Calculated properties

Compound & Symmetry & System & Theory & Remark & Result \\
\hline
YRhH6 & R-3m & - & RPA@r²SCAN & - & heat of formation -0.37 eV/atom \\
As1 B3 P1 Sb1 & Cm & uniaxial [100] strain of -0.8% & GLLB-SC & - & theoretical band-gap energy 1.06 eV \\
Cu3Al3SiSe8 & P-4 & - & PET-OMAD-S (machine-learned potential) & - & lowest zone-center optical phonon frequency (negative if imaginary) 54.25 cm^-1 \\
Pb5 Se6 Zn1 & C2/m & - & LDA & doubtful & directional harmonic mean hole mass ⟨1/m$_h$*⟩⁻¹ 0.318 m_e \\
Na6 O1 Se2 & P$\bar{3}$m1 & - & PBEsol & - & Debye temperature derived from elastic moduli 317.3 K \\
Lu2ZrInO & P4/mmm, #123 & keeping the Y2ZrInO lattice & r²SCAN & - & ρ$_{0λ}$ along c 18.85 10⁻¹⁶ Ω m² \\
MgSc2In & Cmcm & - & HSE06 & - & lowest zone-center optical phonon frequency (negative if imaginary) 60.01 cm^-1 \\
Ta1 Ti1 W6 & P4/mmm & - & LAK & doubtful & average DOS within approximately ±0.2 eV of the Fermi level 0.631 states/eV per atom \\
Lu1 Mg1 Y1 & I4mm & keeping the MgLaY lattice & BEEF-vdW & - & theoretical band-gap energy 0.00 eV \\
Pb6 S1 Se5 & C2/m & - & PET-OMat-S (machine-learned potential) & without LO-TO splitting & top zone-centre optical mode 159 cm^-1 \\
Ni1 Ti2 V1 & P4/mmm & - & PBEsol & - & bulk elastic modulus 163 GPa \\
Ga2 Hg2 O5 & R3m & - & r²SCAN & - & lowest zone-center optical phonon frequency (negative if imaginary) 17.52 cm^-1 \\